aqueous [Ca(NH$_2$OH)(OH)(H$_2$O)$_6$]⁺ ion, dodecahedral, singlet, ligand bound by 1 amine N, protonated at O on N; ligand, in any protonation state: hydroxylamine
functional: B3LYP-D4/C-PCM with no outer waters
Ca–N(amine) bond length: 2.650 Å
Ca–O(hydroxo) bond length: 2.330 Å
shortest calcium–water bond length: 2.462 Å
length of the longest calcium–water bond: 2.582 Å